At the PBEsol level, Ca and Ta co-doped wurtzite AlN (8.33% and 4.17% of cation sites, respectively) (relaxed lattice parameters and positions (zero stress), one Al42Ca4Ta2N48 SQS, no configurational averaging) shows a basal-plane static dielectric constant at fixed strain of 9.07 and a static dielectric constant along c at fixed strain of 10.97. At the LAK on r2SCAN geometries level, an O atom (bonded to 3 In; 3.79 Å from the defect) at an O vacancy holding one H (charge +1; as H on metal; the missing O was bonded to 2 In and 1 Ga; nearest metals Ga at 1.9 Å, In at 2.3 Å, In at 2.6 Å, Zn at 2.8 Å and In at 3.1 Å) in amorphous InGaZnO4 (cooled at 270 K/ps) (remark: such values missed their lab check; a learned potential made the glass) shows a ¹⁷O quadrupolar coupling constant C_Q of 4.24 MHz. According to r2SCAN+rVV10, a C atom (in C6H6N; bonded to N and 2 C, and to Mo of the surface) of the adsorbed product of the step aniline → NHPh* + H* (aniline dissociates at a bond to H) on uncovered (110) face of molybdenum (adsorption density 0.89 nm⁻²) (remark: the product may have lower forms) has a C-N bond distance of 1.41 Å, an internuclear distance of the carbon-carbon bond of 1.45 Å, a length of the C-Mo bond to the substrate of 2.18 Å and a vertical distance above the highest heavy atom of the adsorbate-free surface of 2.1 Å. According to harmonic transition-state theory on rev-vdW-DF2, the reaction HI* → H* + I* on Al-terminated θ-CuAl2(001) (remark: this method missed its lab check on barriers) has a log10(k1/s⁻¹), forward step, T = 200 °C of 12.5, a log10(k1/s⁻¹), forward step, T = 300 °C of 12.4, a log10(k1/s⁻¹), forward step, T = 400 °C of 12.4, a log10 of the reverse reaction rate per site in s⁻¹ at unit coverages and 300 °C of 0.1 and a log10 of the reactive sticking probability at 300 °C of -0.1.